Simulation summary

Calculations on Ba₃Sb₂P (P6̄2m, #189) with perturbation theory (r2SCAN) yield an ion-clamped dielectric constant passed to AMSET of 8.2.
With perturbation theory (r2SCAN), we obtain for hexagonal Y2O2S (P-3m1) an ion-clamped dielectric constant passed to AMSET of 4.7.
With perturbation theory (r2SCAN), we obtain for Si₃As₄ (P4̄3m, #215) an ion-clamped dielectric constant passed to AMSET of 13.6.
With perturbation theory (r2SCAN), we obtain for SnHgRb₂Te₄ (I4̄2m, #121) (temperature: 600, bands: hse06, carriers: electrons, doping: 19) an ion-clamped dielectric constant passed to AMSET of 7.1.